First-principles data

Crystal	Space group	Functional	ΔHf [eV per atom]
SrSi4O9	P321	r2SCAN meta-GGA	-3.06
MgB	Cmcm	r2SCAN meta-GGA	0.00
Cd31Be8NbTe40	P1	r²SCAN+rVV10	-0.47
Zr2BN	Cmcm	r2SCAN meta-GGA	-1.37
Cu11Mn13O32	C2/m	r²SCAN+U	-1.50
alpha-Na2IrO3	-	r2SCAN meta-GGA	-1.37
La3Ni13B2	P6/mmm	r2SCAN meta-GGA	-0.33
In4As3P	P-43m	r2SCAN meta-GGA	-0.38
Ba2Cu2Al	R-3m	r2SCAN meta-GGA	-0.18
La2PSe	R-3m	r²SCAN+rVV10	-2.13
AgZnGaTe3	I-42d	r2SCAN meta-GGA	-0.41
CdInSbTe	Pmm2	r²SCAN+rVV10	-0.30
BaYFe2O5	Pmma	HSE06 hybrid DFT	-2.52
SrBiMnFeO6	R3	HSE06 hybrid DFT	-1.85
Ni2ZrAl	Fm-3m	r2SCAN meta-GGA	-0.61
W3Mo4	I4/mmm	r2SCAN meta-GGA	0.00
PtAg40Au15	P1	r2SCAN meta-GGA	-0.05
Zr2Rh5ZnB2	P4/mbm	r2SCAN meta-GGA	-0.83
Cu6CdO8	Fm-3m	r2SCAN meta-GGA	-0.75
SrAu10Zn2	Fmmm	r2SCAN meta-GGA	-0.29
LaMg5Ga2	Immm	r²SCAN+rVV10	-0.29
TlHfF5	P21/c	r2SCAN meta-GGA	-3.54
CaPdO2	C2/m	r2SCAN meta-GGA	-1.88
La4IrO7	C2/m	r2SCAN meta-GGA	-3.15
Cu3RuO6	R-3	r2SCAN meta-GGA	-0.76
RhAuSn2	P-3m1	r²SCAN+rVV10	-0.35
AgVOF4	P2_1/c	r2SCAN meta-GGA	-2.48
Sc5Pt4Ge6	Immm	r2SCAN meta-GGA	-1.00
BaSn2O3	C2/c	HSE06+D3	-1.90
Bi4Ta2O11	P-1	HSE06 hybrid DFT	-1.93
Ti7VF24	P-1	r²SCAN+U	-3.62
Cu5Sn2Te7	C2	r²SCAN+rVV10	-0.16